Simulation summary

formula, space group, case, method, computed widest gap near the Fermi level [eV], computed gap between filled and empty levels [eV]
Bi2Sb4SeTe8, P3m1, "neutral Bi on the Sb site (site 2 of 4), 45 atoms per supercell", HSE06+D3(BJ), 0.502, 0.502